rev-vdW-DF2 run on subsurface interstitial F under the Co/Si-terminated CoSi2(110) surface, the most weakly bound atom of an adsorbed layer of 9.9 F atoms/nm² (8 per cell), with the others left on the surface, most stable site 2.15 to 4.3 Å deep (remark: the layer reconstructs the surface, and other reconstructions may be lower; a host atom moved far off its site) finished: vibrational wavenumber of F in the frozen host (lowest of its three modes) = 171 cm-1, middle of the three vibrational frequencies of F (host atoms fixed) = 308 cm-1, F vibrational frequency (highest of three modes, frozen lattice) = 385 cm-1
rev-vdW-DF2 run on transition state for diffusion of F into the Si-terminated hexagonal MoSi2(10-11) surface, 1.4 F atoms/nm², between its most stable site up to 2.15 Å deep and that 2.15 to 4.3 Å deep (remark: rough, as the saddle is mainly a motion of other atoms; the saddle leads to a state with a displaced host atom) finished: lower transverse-mode frequency of fluorine in the rigid-lattice approximation = 186 cm-1, F local vibrational mode (LVM) frequency, higher of two normal to the migration path, host frozen = 383 cm-1
rev-vdW-DF2 run on transition state for diffusion of F into the Si-terminated C49-TiSi2(021) surface, axes a < c < b, 1.2 F atoms/nm², between its most stable site on the surface and that up to 2.37 Å deep (remark: the real surface would probably be partly covered by its own adatoms) finished: lower transverse-mode frequency of fluorine in the rigid-lattice approximation = 260 cm-1, F local vibrational mode (LVM) frequency, higher of two normal to the migration path, host frozen = 321 cm-1
rev-vdW-DF2 run on transition state for diffusion of F into the Ni-terminated δ-Ni2Si(100) surface, axes b < a < c, the most weakly bound atom of an adsorbed layer of 9.6 F atoms/nm² (5 per cell), with the others left on the surface, between its most stable site on the surface and that up to 2.15 Å deep (remark: the layer reconstructs the surface, and other reconstructions may be lower; the saddle leads to a state with another adatom moved) finished: lower transverse-mode frequency of fluorine in the rigid-lattice approximation = 203 cm-1, F local vibrational mode (LVM) frequency, higher of two normal to the migration path, host frozen = 214 cm-1
rev-vdW-DF2 run on the transition state for diffusion of F into the Mo(100) surface, 1.3 F atoms/nm², between its most stable site on the surface and that up to 2.15 Å deep finished: lower transverse-mode frequency of fluorine in the rigid-lattice approximation = 439 cm-1, F local vibrational mode (LVM) frequency, higher of two normal to the migration path, host frozen = 549 cm-1
rev-vdW-DF2 run on atomic F on the ferromagnetic Co(0001) surface, 2.1 F atoms/nm², most stable site finished: vibrational wavenumber of F in the frozen host (lowest of its three modes) = 127 cm-1, middle of the three vibrational frequencies of F (host atoms fixed) = 136 cm-1, F vibrational frequency (highest of three modes, frozen lattice) = 351 cm-1
r2SCAN meta-GGA run on an extra F atom in amorphous W64B20N16, in one cell, at the most stable site, with nearby atoms W 2.10, W 2.38, W 2.39 Å away (remark: a most stable site has a host atom moved to another place, and a lower one may have been missed; a learned potential made the glass) finished: vibrational frequency ν_min of F (lowest of 3 modes, fixed host) = 144 cm-1, F vibrational frequency (host atoms fixed, middle of three modes) = 227 cm-1, F vibrational frequency (frozen host, highest of three modes) = 393 cm-1
rev-vdW-DF2 run on subsurface F interstitial at the Rh(211) stepped surface, 1.4 F atoms/nm², most stable site up to 2.15 Å deep (remark: a host atom moved far off its site) finished: vibrational wavenumber of F in the frozen host (lowest of its three modes) = 174 cm-1, middle of the three vibrational frequencies of F (host atoms fixed) = 177 cm-1, F vibrational frequency (highest of three modes, frozen lattice) = 308 cm-1
rev-vdW-DF2 run on TS geometry for migration of atomic fluorine into the NiAl(100) surface terminated by Al, the most weakly bound atom of an adsorbed layer of 10.6 F atoms/nm² (7 per cell), with the others left on the surface, between its most stable site up to 2.15 Å deep and that 2.15 to 4.3 Å deep (remark: run without spin, though it may be magnetic) finished: lower transverse-mode frequency of fluorine in the rigid-lattice approximation = 316 cm-1, F local vibrational mode (LVM) frequency, higher of two normal to the migration path, host frozen = 392 cm-1